ωB97M-V//ωB97X-D3(BJ) run on the gas-phase dissociation FeI(CO) → Fe(CO) + I (remark: not checked against measurements; a ground state's spin is unsure) finished: bond dissociation energy at 0 K = 3.73 eV
hybrid DFT (HSE06) run on a Si dangling bond (backed by three C) with added F near the interface of SiO2 on the polar faces of 4H-SiC (model 3), 0.7 Å into the 4H-SiC from interface 1, the Si face, (0001), of 4H-SiC against SiO2 (remark: one site in one model; the site was built around H, so may be tight; a lower structure may be missing; not checked against measurements) finished: passivation reaction energy referenced to F₂ molecules, with the Fermi level at midgap of 4H-SiC (negative = exothermic) = -5.69 eV, passivation reaction energy (negative if exothermic) from HF, releasing 1/2 H2 (Fermi level at mid-gap of 4H-SiC) = -2.79 eV
r2SCAN+rVV10 run on shorted FeCAP made of (111)-oriented Pca21 Hf₀.₅Zr₀.₅O₂ and Ru(0001) electrodes, 6 cation planes thick, ordered alloy, hcp Ru strained to fit the film, abrupt single-domain model, polarization counted from cubic fluorite, with Ta in place of all the outermost cations and 1/2 O added for each outermost cation at its top interface, polarized toward the top interface, planes counted from the interface that the polarization points away from (remark: not checked against measurements; the film became distorted at an interface) finished: out-of-plane polar displacement of cations relative to anions in cation layer 1 = 0.12 Å, out-of-plane polar displacement of cations relative to anions in cation layer 2 = 0.15 Å, out-of-plane polar displacement of cations relative to anions in cation layer 3 = 0.14 Å, out-of-plane polar displacement of cations relative to anions in cation layer 4 = 0.14 Å, out-of-plane polar displacement of cations relative to anions in cation layer 5 = 0.12 Å, out-of-plane polar displacement of cations relative to anions in cation layer 6 = 0.30 Å
PBE0-D3(BJ)/SMD//B3LYP-D4 with no outer waters and a literature proton hydration energy run on H⁺-consuming reaction of aqueous [VO₂Cl(OH)]⁻ with Cl⁻ yielding [VO₂Cl₂]⁻ + H₂O (remark: not checked against measurements, and ωB97M-V/SMD's mean absolute error on binding constants is 8.1 log units) finished: log K at 25 °C = 7.8
HSE06 on r2SCAN geometries run on InGaZnO₄ in the amorphous state, In atom (bonded to 5 O at 2.05 to 2.21 Å), quenched structure 4, no defects (remark: such values missed their lab check, which had only other elements; a learned potential made the glass) finished: ¹¹⁵In quadrupolar coupling constant C_Q = 237 MHz
optB88-vdW//rev-vdW-DF2 run on surface step CHC* + O* → C2* + OH* on the (111) face of copper (remark: the same calculation in rev-vdW-DF2 missed its lab check) finished: reaction barrier referenced to the separately adsorbed reactants = 0.89 eV
transition-state theory on CCSD(T)//PBE0-D3(BJ) run on gas-phase reaction SnMe3(NHiPr) → SnMe3(NH2) + propene (remark: not checked against measurements) finished: common logarithm of the unimolecular rate coefficient in the high-pressure limit (s⁻¹), 200 °C = -16.5, common logarithm of the unimolecular rate coefficient in the high-pressure limit (s⁻¹), 300 °C = -11.3, common logarithm of the unimolecular rate coefficient in the high-pressure limit (s⁻¹), 400 °C = -7.6
rev-vdW-DF2//r2SCAN+rVV10 run on β-ZrF4(-111), reaction Zr(CH3)* + F* + CH4(g) → Zr(CH3)2* + HF(g) at a top Zr atom (originally bonded to 6 F), 1.80 nm² cell (remark: not checked against measurements) finished: reaction energy of ligand uptake = 2.83 eV
PBE0-D3(BJ) run on gaseous GaCl3(PH3) finished: Ga-Cl bond distance, center to ligand = 2.145 Å, Ga-P bond distance, center to ligand = 2.480 Å, IAO atomic charge at the Ga center = 0.66 e, net Bader charge on the Ga center = 1.58 e
CCSD(T)//ωB97X-D3(BJ) run on ZrO + H channel of gas-phase Zr(O)H dissociation (remark: not checked against measurements; some of this molecule's thresholds have a large triples correction; a ground state's spin is unsure) finished: bond dissociation energy at 0 K = 2.69 eV
optB88-vdW//rev-vdW-DF2 run on ZrBr3 adsorbed on Si-terminated ZrSi2(021) (axes c < a < b) (remark: the same calculation in rev-vdW-DF2 missed its lab check) finished: ΔE_ads (negative for stable adsorption) = -3.53 eV, formation energy, ΔE_form, using solid Zr, HBr gas and H₂ gas as references = -6.50 eV
r2SCAN-D4//ωB97X-D3(BJ) run on GeH + Br channel of gas-phase GeHBr dissociation (remark: not checked against measurements) finished: bond dissociation energy at 0 K = 3.54 eV
ωB97M-V//ωB97X-D3(BJ) run on [CH₂BrI]⁻ (loose complex) → I⁻ + CH₂Br in the gas phase (remark: not checked against measurements) finished: reaction energy for dissociation at 0 K = 0.28 eV
LAK + Boltzmann transport with a constant mean free path run on niobium tin carbide MAX phase (P6₃/mmc, #194), r2SCAN-relaxed structure (remark: not checked against measurements) finished: transverse Lorentz-force magnetoresistance Δρ/ρ (mean over three axes, B × MFP = 100 T nm) = 0.65 %, transverse Lorentz-force magnetoresistance Δρ/ρ (mean over three axes, B × MFP = 1000 T nm) = 23 %, longitudinal orbital MR (three-axis average, field × mean free path = 100 T nm) = 0.22 %, longitudinal orbital MR (three-axis average, field × mean free path = 1000 T nm) = 6.3 %
ωB97X-D3(BJ) run on gaseous InCpCl2⁻, doublet, rearranged, anion of: dichloro(cyclopentadienyl)indium finished: In partial atomic charge (Hirshfeld) = 0.34 e, Hirshfeld charge per Cl atom = -0.42 e, In Hirshfeld spin population = 0.66, Hirshfeld spin on each Cl = 0.09
hybrid DFT (HSE06) run on monoclinic P21/c ZrO₂ with 6.25% cation-site Er doping and 1.56% of O sites vacant for charge compensation, σ = 0, single SQS configuration, Zr₃₀Er₂O₆₃ (remark: not checked against measurements) finished: shortest cell edge in the pseudocubic setting = 5.180 Å, middle pseudocubic lattice parameter = 5.205 Å, largest pseudocubic lattice parameter = 5.341 Å
harmonic transition-state theory on r2SCAN+rVV10//rev-vdW-DF2 run on cyclo[C(CHCH)CH(O)CHCHCHCH]_ad + O_ad → cyclo[C(CHC)CH(O)CHCHCHCH]_ad + OH_ad on the (101̄1) surface of Ru (remark: the same calculation in rev-vdW-DF2 missed its lab check on barriers) finished: lg(kf/s⁻¹) at 200 °C, site-normalised, unit coverages = -0.1, lg(kf/s⁻¹) at 300 °C, site-normalised, unit coverages = 2.1, lg(kf/s⁻¹) at 400 °C, site-normalised, unit coverages = 3.7, common logarithm of the rate constant of the back reaction in s⁻¹ per site, at 300 °C and unit coverages = 2.8
transition-state theory on optB88-vdW//r2SCAN+rVV10 (no better than guessing on published processes) run on clean Cu(111) vs. amorphous SiO₂ with 4.1 OH/nm², initial uptake of (cyclopentadienyl)tris(dimethylamido)hafnium after the inhibitor (dimethylamino)trimethylsilane (100 Pa; a full layer wherever it stays), precursor gas at 10 Pa (remark: r2SCAN+rVV10 missed its lab check on sticking probabilities; first steps on ideal surfaces, not a film's selectivity; one patch of a glass that a learned potential made; the slab has a lower form; this approach missed its lab check on selectivity; uptake on Cu(111) may be too high; uptake on SiO2 is rough) finished: orders of magnitude by which uptake on Cu(111) is faster than on SiO₂ at 150 °C = 27.2, orders of magnitude by which uptake on Cu(111) is faster than on SiO₂ at 250 °C = 23.0
DFT (r2SCAN) run on monoclinic P21/c Hf₀.₅Zr₀.₅O₂ with 3.12% cation-site Ba doping and 1.56% of O sites vacant for charge compensation, coherent with the (111) plane of the polar phase at +2% biaxial strain, in its own most stable orientation, one SQS supercell (Zr₁₆Hf₁₅BaO₆₃) (remark: not checked against measurements) finished: theoretical E_gap (counting any defect levels) = 4.34 eV
ωB97M-V/SMD//B3LYP-D4 run on Si–N bond cleavage in the silicon oxynitride cluster model Si(NHSiH₃)(OSiH₃)(OH)-NHSiH₃ by F⁻ in aqueous solution, associative pathway, 3 additional explicit waters, etchant concentration 1 mol/L (remark: this method missed its lab check) finished: electronic energy change from the isolated reactants to the product complex = -83.7 kJ/mol
binary-encounter-Bethe (BEB) theory on Hartree-Fock orbitals with an ωB97M-V threshold run on gaseous W(NtBu), name: (tert-butylimido)tungsten (remark: not checked against measurements; Hartree-Fock's electronic state may differ from DFT's) finished: maximum total electron-impact ionization cross section = 17.7 Å², energy of the electron-impact ionisation cross-section maximum = 70 eV
DD-PBE0 on HSE06 geometries run on diamond cubic Si (Fd-3m), Sn on Si's site next to interstitial Fe, charge +1, spin 3/2, about C2v symmetry finished: total iron spin population = 2.53 electrons, total silicon spin population = 0.41 electrons, total tin spin population = 0.06 electrons
r2SCAN+rVV10 on rev-vdW-DF2 geometries run on unmodified gold (111), ordered monolayer of the thiol C4H10S (R-SH → RS* + ½ H2, R = butyl), molecular coverage 4.58 nm⁻², 1 per periodic cell (remark: not checked against measurements; without the herringbone reconstruction) finished: work function Φ of the uncoated substrate = 5.25 eV
transition-state theory with Eckart tunneling on PW6B95-D3(BJ)//ωB97X-D3(BJ) run on the gas-phase silylation NbF5 + Si2Cl6 → Nb(SiCl3)F4 + SiCl3F (remark: not checked against measurements) finished: log10 k_HPL at 100 °C (k in cm³/molecule/s) = -31.4, log10 k_HPL at 200 °C (k in cm³/molecule/s) = -28.0, log10 k_HPL at 300 °C (k in cm³/molecule/s) = -25.7, log10 k_HPL at 400 °C (k in cm³/molecule/s) = -24.1